DFT results

monoclinic Rb2NaPuCl6 (P21/c) by r2SCAN+rVV10 -> net spin moment 0.50 μ_B/atom
monoclinic Rb2KNpO4 (C2/m) by r2SCAN -> net spin moment 0.25 μ_B/atom